Calculated properties

We ran r2SCAN+rVV10 on Na3 Pa1 Pu2 Te6 (C2/m) and found that its Fermi-level density of states g(EF) in the presence of SOC is 0.73 per eV per atom. We ran r²SCAN on Au1 Zn2 (I4/mmm) and found that its Fermi-level density of states g(EF) in the presence of SOC is 0.25 per eV per atom.